compound  space group  method  remark  total magnetic moment per atom [μB/atom]
UAs₂ (uranium diarsenide)  P4/nmm  SCAN  in its own antiferromagnetic order  0.00